r2SCAN+D3(BJ) run on GaAl2AsSb2 in Imm2 finished: effective mass of electrons = 0.17 mₑ
DFT (PBEsol) run on Li3AgH4F8 in R-3m, #166 finished: effective mass of electrons = 0.70 mₑ